DFT results

At the DFT (LDA) level, the (11-20) surface of NiAs-type PtBi (P63/mmc) (8.7 Å film) shows a work function of 4.6 eV.

At the DFT-PBE level, a (11-20)-oriented surface of ordered HgS0.5Se0.5 (No. 156) (t_film = 6.5 Å) shows an electron affinity of 4.5 eV.

According to DFT-PBE, a (010)-oriented surface of Ge1 Ni1 Pt1 Si1 (No. 11) (t_film = 5.3 Å) has a surface energy of 1.4 J/m2.

According to DFT-PBEsol, a (11-20)-oriented surface of ordered Ge0.25Si0.75 (No. 160) (H-passivated thin film, t = 7.8 Å) has a distance between the film's outermost nuclei other than H of 5.857 Å and a shortest distance between two atoms other than H of 2.343 Å.